Calculated properties

With DFT-PBEsol, we obtain for BaZn2Si2 (I4/mmm) an electronic DOS in a window of about ±0.4 eV centered on the Fermi energy of 0.190 states/eV per atom.

With DFT (r2SCAN), we obtain for FeIr3Ag2Rh10 (Pmm2) (far configuration) an electronic DOS in a window of about ±0.4 eV centered on the Fermi energy of 1.185 states/eV per atom, a spin polarization near EF of 0.60 %, a highest spin magnetic moment among all atomic sites of 3.428 μ_B and an E_int of the pair (< 0 for attraction) of 0.299 eV.

With PET-MAD-S 1.6 (machine-learned potential), we obtain for Se substituting for S (5-fold site) in Y3In3TiS8 (R-3m) (1 in 16) a substitutional energy of 0.29 eV.

With DFT (r2SCAN), we obtain for a neutral Pd-on-Rh antisite defect (PdRh) (next to 3 In, 1 Pd, 3 Rh and 4 Y) in Y2Rh3PdIn2 (P3m1) (periodic cell with 32 atoms) a mean radial displacement of the defect's first coordination shell (positive outward) of 0.016 Å and a max. displacement of host atoms of 0.052 Å.

With SevenNet-0 (machine-learned potential), we obtain for Cu replacing Ta (CuTa) in tantalum disilicide (TaSi2) (P3212) (substituted fraction x = 1/9) a substitutional energy of 2.58 eV.

Calculations on Na replacing Mg (NaMg) in wolframite-type magnesium wolframate (substituted fraction x = 1/4) with r2SCAN+rVV10 yield a total magnetization of the cell of 1 μ_B and a highest spin magnetic moment among all atomic sites of 0.404 μ_B.

Calculations on Sn replacing Al (SnAl) in aluminium diboride (AlB2) (P6/mmm) (substituted fraction x = 1/8) with DFT (r2SCAN) yield a substitutional energy of 3.86 eV.

Calculations on Zr2TiCo3Cu6 (Fmmm) with SevenNet-l3i5 (machine-learned potential) yield a formation energy from the elements of -0.16 eV atom⁻¹.

With r2SCAN+D3(BJ), we obtain for a 2D form of TeAsCl (P3m1) (number of layers: 1) (remark: doubtful) a CBM depth below vacuum of 3.54 eV.

With HSE03, we obtain for the (010) surface of Cd4ZnS3Se2 (Cm) (4.1 Å film) an ionization energy of 6.39 eV.

Calculations on Cd substituting for Sc in orthorhombic LaScO3 (Pnma) (1 in 8) with r2SCAN+rVV10 (remark: doubtful: it includes the strain energy of another functional's geometry) yield a substitutional energy of 8.60 eV.

Calculations on Al3AsP2 (Cc) with DFT-PBEsol (remark: doubtful) yield an electron effective mass m* of 0.31 m_0.

With vdW-DF-C09, we obtain for Cl replacing Se (ClSe) (site 4 of 4) in TaW3S4Se4 (Cm) (substituted fraction x = 1/8) (remark: doubtful: it includes the strain energy of another functional's geometry) a substitutional energy of -1.42 eV.

With hybrid DFT (HSE06), we obtain for P substituting for N (site 2 of 4) in ZrTi2N3 (P-3m1) (1 in 24) a substitutional energy of 3.37 eV.

With hybrid DFT (HSE06), we obtain for a neutral N interstitial in Sc3Pt2Ag3 (P31m) (24-atom cell, from the pure elements) (remark: doubtful: it includes the strain energy of another functional's geometry) a formation energy E_f of 0.06 eV.

With DFT (r2SCAN), we obtain for Cs2SnBrCl3I2 (Fmm2) a mixing energy relative to Cs2SnBr4I2 and Cs2SnCl4I2 in the I4/mmm structure of 2.135 meV per atom.